Simulation summary

Compound & Space group & System & Functional & Remark & Result & observed \\
\hline
protonolysis of Si(CH3)2(N(CH3)2)(OH) by H2O in the gas phase, yielding Si(CH3)(N(CH3)2)(OH)2 and CH4 & - & - & ωB97X-D3(BJ) & - & H-C distance (new bond in the second product) 1.10 Å; H-C Mayer bond order (new bond in the second product) 1.00 & - \\
bare (100) facet of MgO & - & reaction Mg(OiPr)2* + 2 H* (on O) → Mg vacancy holding 2 H + Mg(OiPr)2(g) at a top Mg atom (originally bonded to 5 O), 1.41 nm² cell & r2SCAN+rVV10 & not checked against measurements; a state may be metastable & desorption energy of the etch product 4.22 eV & - \\
interstitial O near the interface of SiO2 on 4H-SiC(11-20) & - & 1.4 Å into the 4H-SiC from interface 1, bonded to 2 Si at charge +2, bonded to 3 Si at charge -2 & TASK & one site in one model; one charge is only metastable; includes a wider rearrangement of the stack; the defect moves or rebonds away from this site; the same calculation in HSE06 missed its lab check & transition level above valence band of 4H-SiC (0/-1) 3.52 eV; transition level above valence band of 4H-SiC (0/-2) 3.31 eV; transition level above valence band of 4H-SiC (-1/-2) 3.09 eV & - \\
originally bare monoclinic HfO2(-111) on which O has been replaced by 2 F at 0.8 per nm² & - & recoil ejection of HfF from the surface, kick along the outward normal to the group HfF as a whole with ligands that it shared with its neighbours, which has 5 Hf-O, 1 Hf-F and 1 F-Hf bonds to the surface and whose Hf lies 1.23 Å below the highest atom, 1.31 nm² cell at 0 K, one trajectory after a recoil of 19.28 eV, the departing fragment being the kicked atoms with any ligands that hung on them, less any that have broken away & r2SCAN molecular dynamics & may be off, as the trajectory didn't conserve energy well & kinetic energy of the departing fragment along the normal (at 13.57 fs) 16.95 eV; kinetic energy of the departing fragment along the normal (at 24.88 fs) 13.95 eV; kinetic energy of the departing fragment along the normal (at 39.9 fs) 10.35 eV; kinetic energy of the departing fragment along the normal (at 56.87 fs) 6.98 eV; kinetic energy of the departing fragment along the normal (at 79.72 fs) 3.56 eV; kinetic energy of the departing fragment along the normal (at 109.13 fs) 2.34 eV & - \\
zincblende GaP & F-43m & nickel dopant on a gallium site (Ni_Ga), net spin 3 μB at charge 0 and 2 μB at charge -1 & DD-r2SCAN & - & transition level above valence band (0/-1) 0.48 eV; transition level below conduction band (0/-1) 1.87 eV & GaP (F-43m): defect level above the valence band = 500 meV (for Ni, acceptor, Ni3+ (d7)), defect level below the conduction band = 0.82 eV (for Ni, acceptor, one of two levels) \\
the reaction chd* → cyclo[CH2CHCHCHCHCH]* + H* on Mo(110) precovered with 5.3 Br per nm² & - & 1.12 nm² cell, chd: 1,3-cyclohexadiene & harmonic transition-state theory on optB88-vdW//rev-vdW-DF2 & the same calculation in rev-vdW-DF2 missed its lab check on clean surfaces' barriers; the layer rearranges into a higher form than its reference, and a lower one may exist; any barrier to entering the layer is left out; may be too fast, as any rise to the separated fragments isn't counted & log10 of the reaction probability per collision from the gas (300 °C, if the layer doesn't block it) 0.0 & - \\
initially bare Al(111), then modified (added Cl: 14.5 per nm²) & - & recoil ejection of Al2Cl6 from the surface, kick along the outward normal to the group Al2Cl6 as a whole, which has 1 Al-Cl bond to the surface and whose Al lies 1.21 Å below the highest atom, 0.83 nm² cell at 0 K & r2SCAN molecular dynamics & not checked against measurements; the fragment may still share charge with the slab where its flight was stopped & outward kinetic energy left to the Al2Cl7 once it has escaped (estimated after a recoil of 4.544 eV) 0.01 eV & - \\
Bi_4 on single-layer WS2 & - & unreacted with the surface & rev-vdW-DF2 & the same calculation in r2SCAN+rVV10 missed its lab check & energy of the heaped or upright form less the flat-lying form -1.68 eV & - \\
As vacancy with added H near the interface of Al2O3 on GaAs(001) terminated by Ga & - & 1.7 Å into the GaAs from interface 1, the upper cation-terminated (001) face of GaAs against Al2O3 & hybrid DFT (HSE06) & one site in one model; the passivant doesn't stay bonded at the defect; its depth differs with its charge & net spin moment (charge state +2) 0.00 μB; length of the H atom's shortest bond, to O (charge state +2) 0.969 Å; intrinsic atomic orbital (IAO) charge of the H atom (charge state +2) 0.41 e & - \\
gas-phase dissociative electron attachment e⁻ + InMe2(nBu) → InMe2 + nBu⁻ & - & - & CCSD(T)//ωB97X-D3(BJ) & not checked against measurements & thermochemical threshold energy at 0 K 2.59 eV & - \\
indium gallium oxide (amorphous, 1 In per 5 Ga) & - & Ga atom (neighbours O at 1.80, 1.84, 1.90 and 2.11 Å; nearest metal Ga at 2.96 Å; 1.79 Å from the defect) at an O vacancy (charge +2; the missing O was bonded to 3 Ga; nearest metals Ga at 1.8 Å, Ga at 1.9 Å, Ga at 3.3 Å, Ga at 3.5 Å and Ga at 3.6 Å) & DFT (r2SCAN) & such values missed their lab check; a learned potential made the glass; includes a lasting rearrangement of the glass & quadrupole coupling C_Q of ⁷¹Ga 47.3 MHz; field-gradient asymmetry η 0.70 & - \\
m-O2Zr & - & yttrium–yttrium defect pair (Y_Zr–Y_Zr), in its lowest form at each charge & hybrid DFT (HSE06) & not checked against measurements & relaxation volume (charge 0) 12.0 Å³; slope of the formation energy with tensile biaxial strain in the (001) plane (charge 0) -267 meV/%; slope of the formation energy with tensile strain under uniaxial stress along [100] (charge 0) -118 meV/% & - \\
In vacancy near the interface of Al2O3 on cation-terminated In0.5Ga0.5As(001) & - & 6.4 Å into the In0.5Ga0.5As from interface 2, the lower cation-terminated (001) face of In0.5Ga0.5As against Al2O3, at a site bonded to 4 As & hybrid DFT (HSE06) & one site in one model & net spin moment (charge state -3) 0.00 μB; shortest distance across the vacancy, As-As (charge state -3) 3.39 Å & - \\
hexagonal GaN & - & cadmium–calcium defect pair (Cd_Ga–Ca_Ga), charge -1, spin 1/2, about Cs symmetry, nucleus: Ca with 4 N at 2.21 to 2.25 Å, part of the defect, 2.24 Å from the atom with the most spin & PBEsol on HSE06 geometries & - & quadrupole coupling eQVzz/h of ⁴³Ca -1.54 MHz; net spin on the atom (in its Voronoi cell) 0.030 electrons & - \\
bulk diffusion of Zn in fcc Rh & - & - & RPBE & the same calculation in r2SCAN missed its lab check & migration barrier of the pair of substitutional Zn and a vacancy on Rh sites 1.59 eV & - \\
bare Ru(0001) & - & C atom (bonded to H, 2 C and Ru, and to Ru of the surface) of intact adsorbed RuCp2, coverage 0.99 per nm² & r2SCAN ΔSCF on r2SCAN+rVV10 geometries & not checked against measurements; partly dissociated, with a bond stretched by over 18% & core-level C 1s binding-energy shift (relative to C bonded to H, 2 C and Ru in gaseous RuCp2, after adding the adsorbate-free surface's work function) -0.78 eV; initial-state part of the C 1s shift (relative to C bonded to H, 2 C and Ru in gaseous RuCp2, after adding the adsorbate-free surface's work function) 1.90 eV; final-state (screening) part of the C 1s shift (relative to C bonded to H, 2 C and Ru in gaseous RuCp2, after adding the adsorbate-free surface's work function) -2.68 eV & - \\
vapor-phase GeH2 insertion into a bond of Al(CH3)2Cl producing Al(GeH2Cl)(CH3)2 & - & - & ωB97X-D3(BJ) & the bond is only partly broken in the product & Hirshfeld charge on the Al in the product 0.41 e; Hirshfeld charge on the Ge in the product 0.17 e & - \\
As2Se3 in non-crystalline form & - & one CO molecule, at one cell's lowest site, centred 3.26 Å from the nearest atom of the undisturbed glass, closest contact O to Se 3.35 Å & rev-vdW-DF2 on r2SCAN+rVV10 geometries & not checked against measurements; a learned potential made the glass & solution energy (from the free gas, negative if bound) -0.22 eV & - \\
Si(001)–SiO2 interface subjected to a biaxial compression of 1.5% & - & O atom (bonded to 2 Si at 1.60 to 1.71 Å with an angle of 140°; 3.0 Å from the defect's centre; 1.8 Å into the amorphous SiO2 from the interface) at interstitial O (charge -1; spin moment 1 μB; 4.1 Å into the amorphous SiO2 from the interface) in a stack & r2SCAN ΔSCF on HSE06 geometries & atoms' shifts narrowly missed their lab check; one small model of the interface; the mean of any spin-split line; includes a wider rearrangement of the stack; atoms move off their sites; a lower structure may be missing; not converged with the cell's size & core-level O 1s binding-energy shift (relative to the mean line inside the amorphous SiO2 without the defect) -2.04 eV & - \\
amorphous ZnSnO3 with one added K atom & - & charge +1, mean over cells' lowest sites & DFT (r2SCAN) & this method missed its lab check; a learned potential made the glass & distance from K to its nearest atom 2.46 Å & - \\
first transition state in the aqueous cleavage of the Si-O bond of Si(OSiH3)2(OH)-OH (a cluster model of SiO2) by F⁻ with NH4⁺ & - & 3 further explicit waters, etchant at 1 mol/L, its parts already together, associative path; at this point: Si-F forms & B3LYP-D4/C-PCM & - & Si-O distance (bond to the leaving group) 1.657 Å; magnitude of the imaginary frequency 121 cm-1; Si-F distance (forming bond) 2.083 Å; angle between the forming bond and the bond to the leaving group 83 degrees & - \\
diamond-cubic Ge & - & substitutional platinum (Pt_Ge), at the measured lattice, charge -1, spin 1/2, about Cs symmetry, nucleus: Ge with 4 Ge at 2.45 to 2.49 Å, 3.85 Å from the atom with the most spin, mean of 2 alike & PBEsol on HSE06 geometries & not a gapped ground state in this method; sensitive to the k-mesh; rough, as it's sensitive to the k-mesh; the isotropic part lacks core polarization & isotropic ⁷³Ge hyperfine coupling a -8.19 MHz; axial ⁷³Ge hyperfine coupling b (A∥ = a + 2b) -0.48 MHz & - \\
hexagonal OZn & P6_3mc & wurtzite structure, in compression along [2-1-10], other stresses relaxed & DFT (r2SCAN) & - & transverse strain (perpendicular to the load and to [0001], at 12% compressive strain) 4.9 % & - \\
rhombohedral AlLaO3 & R-3c & vacancy–hafnium defect pair (V_O–Hf_Al), in its lowest form at each charge & DFT (r2SCAN) & rough, as the host's stress is far from linear; the supercell may bias an open shell's anisotropy; not checked against measurements & slope of the formation energy with tensile biaxial strain in the (001) plane (charge -1, Fermi level at the valence band top) -252 meV/%; slope of the formation energy with tensile strain under uniaxial stress along [100] (charge -1, Fermi level at the valence band top, minimum over orientations) -73 meV/%; slope of the formation energy with tensile strain under uniaxial stress along [100] (charge -1, Fermi level at the valence band top, maximum over orientations) -48 meV/% & - \\